When a K-for-Zn substitution in zincite (OZn) (charge 0, spin 1/2, about Cs symmetry, nucleus: Zn with 4 O at 1.93 to 2.04 Å, 2.04 Å from the atom with the most spin, mean of 2 alike) is calculated with hybrid DFT (HSE06) (remark: the isotropic part lacks core polarization), the isotropic part of the zinc-67 hyperfine coupling is -15.9 MHz and the b(⁶⁷Zn) (hyperfine convention A∥ = a + 2b) is -1.06 MHz.